{"compound": "single molybdenum adatom on molybdenum (110) with iridium on a quarter of the top-layer lattice sites", "method": "r²SCAN+rVV10", "remark": "the added element's arrangement is assumed", "dTS(ad–Mo), shortest, lowest-barrier hop [angstrom]": 2.25, "adatom z coordinate at the saddle point of the easiest hop, with the clean surface's topmost atom at z = 0 [angstrom]": 1.75, "Bader partial charge at the lowest-barrier hop's transition state [e]": 0.06, "abs(ms) of the adatom from Hirshfeld partitioning, saddle point of the lowest-barrier hop [μB]": 0.00}